When the metal atom (of those within 4 Å) whose 1s level changes most at an O vacancy (charge +2) in In-Ga-Zn oxide (amorphous, 2:1:3 metal atomic ratio) is calculated with LAK on r²SCAN geometries (remark: such values missed their lab check, which had only other elements; a learned potential made the glass; some sites include a lasting rearrangement of the glass), the mean absolute nuclear quadrupole coupling constant C_Q of indium-115 across 13 sites where that atom is indium is 308 MHz, the lowest absolute value of C_Q(¹¹⁵In) across 13 sites occupied by indium is 118 MHz, the largest ¹¹⁵In NMR quadrupolar coupling magnitude C_Q among 13 sites where the atom in question is indium is 625 MHz, the site-to-site variation in the absolute ¹¹⁵In quadrupole coupling constant C_Q (1σ, 13 indium sites) is 136 MHz, the mean abs(C_Q) of ¹¹⁵In bonded to 4 O (3 sites) is 332 MHz and the mean abs(C_Q) of ¹¹⁵In bonded to 5 O (8 sites) is 284 MHz.
When a metal with a share of the trapped electrons at an O vacancy (charge 0) in a-InZnO (In:Zn = 2:1) is calculated with HSE06 on r²SCAN geometries (remark: such values missed their lab check, which had only other elements; a learned potential made the glass; some sites may ionize in a larger cell; some sites aren't minima in HSE06; some sites include a lasting rearrangement of the glass), the mean abs(C_Q) of ¹¹⁵In bonded to 5 O (3 sites) is 138 MHz.
We ran HSE06 on r²SCAN geometries on a metal with a share of the trapped electrons at an O vacancy (charge 0) in In-Ga-Zn oxide (amorphous, 5:1:6 metal atomic ratio) (remark: such values missed their lab check, which had only other elements; a learned potential made the glass; some sites may ionize in a larger cell; some sites include a lasting rearrangement of the glass) and found that its mean absolute nuclear quadrupole coupling constant C_Q of indium-115 across 26 sites where that atom is indium is 259 MHz, its lowest absolute value of C_Q(¹¹⁵In) across 26 sites occupied by indium is 86 MHz, its largest ¹¹⁵In NMR quadrupolar coupling magnitude C_Q among 26 sites where the atom in question is indium is 403 MHz, its site-to-site variation in the absolute ¹¹⁵In quadrupole coupling constant C_Q (1σ, 26 indium sites) is 81 MHz, its mean abs(C_Q) of ¹¹⁵In bonded to 3 O (14 sites) is 280 MHz and its mean abs(C_Q) of ¹¹⁵In bonded to 4 O (9 sites) is 238 MHz.
We ran r2SCAN on the nearest metal to an H on metal at interstitial H (charge -1) in amorphous In-Ga-Zn oxide (In:Ga:Zn = 10:1:1) (remark: such values missed their lab check, which had only other elements; a learned potential made the glass; some sites aren't minima in HSE06; some sites include a lasting rearrangement of the glass; most sites probably have a lower form) and found that its mean absolute nuclear quadrupole coupling constant C_Q of indium-115 across 24 sites where that atom is indium is 259 MHz, its lowest absolute value of C_Q(¹¹⁵In) across 24 sites occupied by indium is 146 MHz, its largest ¹¹⁵In NMR quadrupolar coupling magnitude C_Q among 24 sites where the atom in question is indium is 384 MHz, its site-to-site variation in the absolute ¹¹⁵In quadrupole coupling constant C_Q (1σ, 24 indium sites) is 60 MHz, its mean abs(C_Q) of ¹¹⁵In over 10 sites coordinated by 4 O and 1 H is 284 MHz and its mean abs(C_Q) of ¹¹⁵In over 14 sites coordinated by 5 O and 1 H is 241 MHz.
We ran r2SCAN on the metal atom (of those within 4 Å) whose 1s level changes most at an O vacancy (charge +2) in In-Ga-Zn oxide (amorphous, 3:1:1 metal atomic ratio) (remark: such values missed their lab check, which had only other elements; a learned potential made the glass; some sites aren't minima in HSE06; some sites include a lasting rearrangement of the glass) and found that its mean absolute nuclear quadrupole coupling constant C_Q of indium-115 across 23 sites where that atom is indium is 292 MHz, its lowest absolute value of C_Q(¹¹⁵In) across 23 sites occupied by indium is 117 MHz, its largest ¹¹⁵In NMR quadrupolar coupling magnitude C_Q among 23 sites where the atom in question is indium is 645 MHz, its site-to-site variation in the absolute ¹¹⁵In quadrupole coupling constant C_Q (1σ, 23 indium sites) is 119 MHz, its mean abs(C_Q) of ¹¹⁵In bonded to 4 O (8 sites) is 349 MHz and its mean abs(C_Q) of ¹¹⁵In bonded to 5 O (14 sites) is 269 MHz.
We ran LAK on r²SCAN geometries on a metal with a share of the trapped electrons at interstitial H (charge -1; with two electrons trapped on metals) in a-InGaO (In:Ga = 1:2) (remark: such values missed their lab check, which had only other elements; a learned potential made the glass; some sites may ionize in a larger cell; some sites aren't minima in HSE06; most sites include a lasting rearrangement of the glass; most sites are probably less stable than at charge +1) and found that its mean absolute nuclear quadrupole coupling constant C_Q of indium-115 across 40 sites where that atom is indium is 307 MHz, its lowest absolute value of C_Q(¹¹⁵In) across 40 sites occupied by indium is 116 MHz, its largest ¹¹⁵In NMR quadrupolar coupling magnitude C_Q among 40 sites where the atom in question is indium is 489 MHz, its site-to-site variation in the absolute ¹¹⁵In quadrupole coupling constant C_Q (1σ, 40 indium sites) is 90 MHz, its mean abs(C_Q) of ¹¹⁵In bonded to 3 O (6 sites) is 364 MHz and its mean abs(C_Q) of ¹¹⁵In bonded to 4 O (22 sites) is 313 MHz.
When a metal with a share of the trapped electrons at an O vacancy (charge 0) in In-Ga-Zn oxide (amorphous, 2:1:1 metal atomic ratio) is calculated with r2SCAN (remark: such values missed their lab check, which had only other elements; a learned potential made the glass; some sites may ionize in a larger cell; some sites include a lasting rearrangement of the glass), the mean abs(C_Q) of ¹¹⁵In bonded to 5 O (10 sites) is 220 MHz.
We ran r2SCAN on a metal with a share of the trapped electrons at an O vacancy holding one H (charge -1; with two electrons trapped on metals) in In-Ga-Zn oxide (amorphous, 1:4:1 metal atomic ratio) (remark: such values missed their lab check, which had only other elements; a learned potential made the glass; some sites may ionize in a larger cell; some sites include a lasting rearrangement of the glass; most sites are probably less stable than at charge +1) and found that its mean absolute nuclear quadrupole coupling constant C_Q of indium-115 across 11 sites where that atom is indium is 262 MHz, its lowest absolute value of C_Q(¹¹⁵In) across 11 sites occupied by indium is 89 MHz, its largest ¹¹⁵In NMR quadrupolar coupling magnitude C_Q among 11 sites where the atom in question is indium is 511 MHz, its site-to-site variation in the absolute ¹¹⁵In quadrupole coupling constant C_Q (1σ, 11 indium sites) is 120 MHz, its mean abs(C_Q) of ¹¹⁵In bonded to 4 O (5 sites) is 287 MHz and its mean abs(C_Q) of ¹¹⁵In bonded to 5 O (3 sites) is 203 MHz.